Calculated properties

DD-PBE0 on HSE06 geometries gives a vacancy of Si next to interstitial O in 4H-SiC (P63mc) (4H polytype, charge -1, spin 1/2, on the hexagonal site of Si, about Cs symmetry, nucleus: Si with 4 C at 1.84 to 1.90 Å, 1.84 Å from the atom with the most spin) an integrated spin magnetization in the atom's Voronoi volume of 0.006 electrons.
DD-PBE0 on HSE06 geometries gives vanadium in an interstitial position in c-Si (charge +1, spin 2, about D2d symmetry, nucleus: Si with 4 Si at 2.33 to 2.35 Å, 4.81 Å from the atom with the most spin, mean of 4 alike) (remark: the ground state is unsure) an integrated spin magnetization in the atom's Voronoi volume of 0.019 electrons.